Simulation summary

According to hybrid DFT (HSE06), Li-Zr co-doped wurtzite GaN with 2.08% Li and 4.17% Zr on the cation sites (fully relaxed, single Ga45Zr2LiN48 SQS) (remark: not checked against measurements) has a piezoelectrically stiffened longitudinal sound velocity along the c axis of 7.83 km/s.
According to DFT (LDA), perovskite-structured SrSnO3 (Pnma (No. 62), zero-stress lattice, pseudocubic setting a ≤ b ≤ c, mechanically clamped single domain at 0 K) (remark: not checked against measurements) has a large-signal permittivity along a over ±1 MV/cm of 16.7, a dielectric polarisation induced along a by a 1 MV cm⁻¹ field of 1.39 μC/cm2 and an ESD at 1 MV/cm along a of 0.69 J/cm³.
At the HSE06-D3(BJ)//r2SCAN+rVV10 level, the reaction SiH3Cl(g) → SiH3* + Cl* (dissociative adsorption) at the two atoms of one dimer (bare Ge and bare Ge) on otherwise H-terminated Si(001)-(2×1) (surface supercell of 2.36 nm²) (remark: r2SCAN+rVV10 missed its lab check on barriers) shows an activation energy with respect to the adsorbed reactant of 0.38 eV, a transition state energy with respect to the isolated reactants of -0.14 eV, an activation energy of the reverse reaction of 1.72 eV and an overall kinetic barrier (largest cumulative energy climb between any state and a later one) of 0.38 eV.
According to DFT (r2SCAN), interstitial H in amorphous Ga-Zn-O with an Ga/Zn atomic ratio of 1/5 (averaged over samples, EF at the CBM, relative to ½H2) (remark: a learned potential made the glass; not checked against measurements) has a formation energy at the most stable site in charge state +1 of -1.04 eV and an energy of formation at the most favourable site (charge -1, only the hydride included at -1) of 0.49 eV.
At the PBE0-D3(BJ)/SMD//B3LYP-D4 with 12 explicit outer waters level, the aqueous equilibrium [Bi(H2O)8]³⁺ + C5H7O2⁻ ⇌ [Bi(C5H7O2)(H2O)6]²⁺ + 2 H2O (ligand, in any protonation state: acetylacetonate) (remark: the same calculation in ωB97M-V/SMD missed its lab check; the method's mean absolute error on like measurements is 2.2 log units) shows a log10 of the stability constant at 25 °C of 10.7.
According to HSE06-D3(BJ)//r2SCAN+rVV10, the reaction [C4H10O3Si]H* + HfCp(NMe2)3 → [C4H10O3Si]Hf(C5H5)(NMe2)2* + HNMe2 (HfCp(NMe2)3 = (cyclopentadienyl)tris(dimethylamido)hafnium) at a full inhibitor layer of butyltrihydroxysilane (bound by Si(nBu)(OH)3 + OH* → SiC4H11O3* + H2O; 4.2 per nm²) on amorphous HfO2 surface with an OH density of 6.7 nm⁻² (supercell area of 1.19 nm²) (remark: not checked against measurements; from a constrained structure, not a true saddle; one patch of a glass that a learned potential made; the reference layer relaxed to a lower form) has a TS energy relative to separated reactants of -0.16 eV and an energy barrier with respect to the adsorbed state of 0.61 eV.
According to CCSD(T)//ωB97X-D3(BJ), the gas-phase dissociative electron attachment e⁻ + B(NHMe)3 → B(NHMe)2 + NHMe⁻ (remark: not checked against measurements) has an Eth (thermochemical, 0 K) of 4.63 eV.
At the rev-vdW-DF2 level, the reaction MoCp(CO)2(NO)* + O* → Mo(cyclo[CCHCHCHCH])(CO)2(NO)* + OH* on Mo(110) (remark: a much lower path may exist; further bonds break past the saddle) shows a dTS(C-H), breaking bond of 1.42 Å, a r(H···O) of the newly forming bond in the transition structure of 1.19 Å, a rigid-slab imaginary frequency at the first-order saddle point, given as a positive number of 1095 1/cm, a net atomic Bader charges summed over the adsorbate in the transition state of -3.25 e and a ZPVE correction to the forward barrier height of -0.15 eV.
At the r2SCAN+rVV10 level, the etch step *Sr + *OH + HBr(g) → *Sr-Br + H2O(g) (HBr turning OH into H2O, with its Br going to Sr; once the site has reacted with 1 HBr) on tetragonal SrTiO3(001) (clean, SrO-terminated) (cell area 1.21 nm²) (remark: not checked against measurements; other bonds change too) shows a minimum ΔE_rxn over the sites sampled (separated reactants → separated products) of -1.05 eV.
According to ωB97X-D3(BJ), the transition state of the gas-phase reaction Si(CH3)3(N(CH3)2) + SiH3NHSiH3 → Si(CH3)3(N(SiH3)2) + HN(CH3)2 (singlet path; second reactant: a molecular model of an imide bridge; surface modeled: silicon nitride) has a magnitude of the imaginary vibrational frequency of 146 1/cm and a Σq_Hirshfeld (atoms of reactant 1) of 0.37 e.
According to r2SCAN+rVV10, Mg-doped tetragonal (P42/nmc) Hf0.5Zr0.5O2 with Mg on 6.25% of cation sites and compensating vacancies on 3.12% of O sites (fully relaxed, single Hf15Zr15Mg2O62 SQS) (remark: not checked against measurements; the tetragonal cell is distorted, and is tetragonal only on average) has an average high-frequency dielectric constant ε∞ of 4.79.
According to DFT (r2SCAN), an In atom (bonded to 6 O at 2.07 to 2.40 Å) in In-Ga-Zn oxide (amorphous, 3:1:2 metal atomic ratio) (melt-quench model no. 6, without defects) (remark: such values missed their lab check, which had only other elements; a learned potential made the glass) has a ¹¹⁵In NMR quadrupolar coupling parameter C_Q of 293 MHz and an EFG asymmetry parameter η of 0.52.